Calculated properties

With r2SCAN on r2SCAN+rVV10 geometries, we obtain for a Si atom (bonded to 3 Cl and Si) of intact adsorbed Si2Cl6 on β-Si<sub>3</sub>N<sub>4</sub>(0001) (6.0 OH/nm², 6.0 NH/nm²) (adsorption density 0.67 nm⁻²) (remark: the surface is metastable, as it has a lower form; partly dissociated, with a bond stretched by over 18%; a bond of the surface opens) a ground-state Bader charge of Si of 2.19 e, an atoms-in-molecules (AIM) charge on Si with the core vacancy present and its charge counted of 1.40 e and a gain in QTAIM electron population of the adsorbate due to the core hole (exaggerates the charge transfer) of 0.10.
Calculations on the Si<sub>Ge</sub>-Li<sub>i</sub> associate in diamond-cubic germanium (Fd-3m, #227) (at the measured lattice, charge +1, atom: Si with 4 Ge at 2.41 to 2.45 Å and 1 Li at 2.86 Å, part of the defect) with r²SCAN yield a ground-state Bader charge of Si of 0.25 e.
With r2SCAN on r2SCAN+rVV10 geometries, we obtain for a surface Si atom (bonded to 3 Co and 2 Si, and to Cl of the adsorbate; level with the adsorbate-free surface's top heavy atom) beside reacted GaCl3 (split into Cl2Ga (on Co and Si) and Cl (on Co and Si)) on clean Si-Co-Si trilayer-terminated CoSi<sub>2</sub>(111) (adsorption density 0.91 nm⁻²) (remark: other products may be lower) a ground-state Bader charge of Si of 0.91 e and an atoms-in-molecules (AIM) charge on Si with the core vacancy present and its charge counted of -0.03 e.
With r2SCAN on r2SCAN+rVV10 geometries, we obtain for a Si atom (bonded to 2 H and N, and to N of the surface) of intact adsorbed trisilylamine on clean, distorted cubic TaN(100) surface (adsorption density 0.65 nm⁻²) (remark: the thin slab distorts; the surface is metastable, as it has a lower form; at best metastable, as a reacted form is lower; a bond of the surface opens) a ground-state Bader charge of Si of 2.77 e, an atoms-in-molecules (AIM) charge on Si with the core vacancy present and its charge counted of 2.00 e and a gain in QTAIM electron population of the adsorbate due to the core hole (exaggerates the charge transfer) of 1.00.
With r2SCAN on r2SCAN+rVV10 geometries, we obtain for a surface Si atom (bonded to Cl, Si and 2 Ge, and to N of the adsorbate; 1.7 Å below the adsorbate-free surface's top heavy atom) beside intact adsorbed Hf(NMe2)4 on Si<sub>0.5</sub>Ge<sub>0.5</sub>(100)(2×1) surface with one chlorine atom bonded to each end of every dimer (adsorption density 0.82 nm⁻²) (remark: one random arrangement of the alloy; at best metastable, as a reacted form is lower; less sure, as electrons probably drifted into a level that the hole pulls down) an atoms-in-molecules (AIM) charge on Si with the core vacancy present and its charge counted of 0.24 e.
With r2SCAN on r2SCAN+rVV10 geometries, we obtain for a Si atom (bonded to N and 3 C; Si-N 1.75 Å, Si-C 1.86 to 1.88 Å) of intact adsorbed SiMe3(NHSiMe3) on clean m-HfO<sub>2</sub>(001) (adsorption density 0.95 nm⁻²) (remark: the surface is metastable, as it has a lower form; at best metastable, as a reacted form is lower; a bond of the surface opens) a ground-state Bader charge of Si of 2.87 e, an atoms-in-molecules (AIM) charge on Si with the core vacancy present and its charge counted of 2.15 e and a gain in QTAIM electron population of the adsorbate due to the core hole (exaggerates the charge transfer) of 0.11.
With r2SCAN on r2SCAN+rVV10 geometries, we obtain for a surface Si atom (bonded to O and 2 C, and to O of the adsorbate; 1.4 Å below the adsorbate-free surface's top heavy atom) beside reacted SOCl2 (turned into CH3Cl2OS (with CH3 from the slab, on Si)) on TMS-functionalized α-cristobalite SiO<sub>2</sub>(101) with 2.4 O-TMS and 2.4 OH per nm² (adsorption density 0.61 nm⁻²) (remark: one of several forms of this termination; other products may be lower) a ground-state Bader charge of Si of 3.00 e and an atoms-in-molecules (AIM) charge on Si with the core vacancy present and its charge counted of 2.54 e.
With r2SCAN on r2SCAN+rVV10 geometries, we obtain for a surface Si atom (bonded to H and 2 Si, and to Br of the adsorbate; 0.6 Å above the adsorbate-free surface's top heavy atom) beside reacted Br2 (split into 2 × Br (on Si)) on H-capped Si(111) with H bonded 1:1 to the top-layer Si atoms (adsorption density 0.87 nm⁻²) (remark: other products may be lower) a ground-state Bader charge of Si of 1.14 e and an atoms-in-molecules (AIM) charge on Si with the core vacancy present and its charge counted of 0.00 e.
Calculations on the Be<sub>Si</sub>-N<sub>C</sub> associate in 4H-silicon carbide (4H structure, charge state -1, at the silicon site coordinated by 4 C at 1.89 to 1.90 Å and the carbon site coordinated by 4 Si at 1.88 to 1.90 Å) with r²SCAN yield an average Bader charge of 3 Si atoms 2.3 Å from the defect center of 2.79 e, an average Bader charge of 3 C atoms 2.4 Å from the defect center of -2.76 e, an average Bader charge of 6 Si atoms 3.2 Å from the defect center of 2.73 e, an average Bader charge of 3 Si atoms 3.9 Å from the defect center of 2.73 e and an average Bader charge of 3 C atoms 3.9 Å from the defect center of -2.74 e.
Calculations on a Si atom (bonded to 2 H and 2 I, and to 2 O of the surface) of intact adsorbed SiH2I2 on (-111)-oriented monoclinic ZrO<sub>2</sub> after surface hydroxylation (4.5 × 10¹⁴ OH/cm² in bridging sites) (adsorption density 0.75 nm⁻²) with r2SCAN on r2SCAN+rVV10 geometries (remark: at best metastable, as a reacted form is lower; a bond of the surface opens) yield a ground-state Bader charge of Si of 2.65 e, an atoms-in-molecules (AIM) charge on Si with the core vacancy present and its charge counted of 1.91 e and a gain in QTAIM electron population of the adsorbate due to the core hole (exaggerates the charge transfer) of 0.39.